Simulation summary

LiZnGaSe3 [#8]; r2SCAN+rVV10; B0 48 GPa